| crystal | symmetry | case | theory | remark | result |
|---|---|---|---|---|---|
| reaction RuCp2* → Ru(Cp)* + (Cp)* on Ru(10-15) precovered with 1.8 (Cp) per nm² | - | surface cell area 1.69 nm² | harmonic transition-state theory on RPBE//rev-vdW-DF2 | the barrier may be too high, as the path starts above the reactants' lowest state; may be too fast, as any rise to the separated fragments isn't counted; the reactant is unbound in this method, so this means little | log10 of the forward rate constant in s⁻¹ (200 °C) 2.7; log10 of the forward rate constant in s⁻¹ (300 °C) 4.4; log10 of the forward rate constant in s⁻¹ (400 °C) 5.7 |
| model 2 of the SiO2/Si(001) interface | - | Si atom (bonded to 4 Si at 2.32 to 2.40 Å; 1.2 Å into the Si from the interface) in a stack | PBEsol ΔSCF on HSE06 geometries | atoms' shifts narrowly missed their lab check; one small model of the interface; the frozen core made Si's shifts 12% too large in test molecules | core-level Si 2p binding-energy shift (relative to the mean line inside the Si) -0.09 eV; initial-state part of the Si 2p shift (relative to the mean line inside the Si) -0.23 eV; final-state (screening) part of the Si 2p shift (relative to the mean line inside the Si) 0.14 eV |
| the gas-phase dissociation IrOI → IrI + O | - | - | CCSD(T)//ωB97X-D3(BJ) | not checked against measurements; some of this molecule's thresholds have a large triples correction; a ground state's spin is unsure | bond dissociation energy at 0 K 5.05 eV |
| gas-phase dissociation Y(tBu)Cl2 → Y(tBu)Cl + Cl | - | - | r2SCAN-D4//ωB97X-D3(BJ) | not checked against measurements | bond dissociation energy at 0 K 5.36 eV |
| amorphous Al2O3 with 7.2×10¹⁴ OH/cm² | - | reaction O-H* + HfCpCl3 → O-Hf(C5H5)Cl2* + HCl (HfCpCl3 = trichloro(cyclopentadienyl)hafnium), 1.11 nm² supercell | r2SCAN+rVV10 | one patch of a glass that a learned potential made; other bonds change too; the slab has a lower form | H-Cl distance at the transition state (a bond that the reaction forms) 1.49 Å; Hf-O distance at the transition state (a bond that the reaction forms) 1.96 Å; O-H distance at the transition state (a bond that the reaction breaks) 1.31 Å; Hf-Cl distance at the transition state (a bond that the reaction breaks) 3.41 Å; lower bound on the transition state's imaginary frequency 517 cm-1; zero-point correction to the transition-state energy (relative to the separated reactants) -0.09 eV |
| gaseous MnMe | - | name: methylmanganese | ωB97X-D3(BJ) | a ground state's spin is unsure | Mn-C distance 2.120 Å |
| Nb (columbium) | Im-3m | indium on the niobium sublattice at the γus configuration for (110) slip by 1/2[1-11] | PBEsol on r2SCAN geometries | not checked against measurements | segregation energy (on the site nearest the fault plane, negative if bound) 0.051 eV |
| AlN (aluminium nitride) | - | C_i defect, charge +1, spin 1/2, about Cs symmetry, nucleus: Al with 3 N at 1.85 to 1.86 Å and 1 C at 1.95 Å, 2.72 Å from the atom with the most spin, mean of 2 alike | PBEsol on HSE06 geometries | the isotropic part lacks core polarization | isotropic ²⁷Al hyperfine coupling a 134 MHz; axial ²⁷Al hyperfine coupling b (A∥ = a + 2b) 14.6 MHz |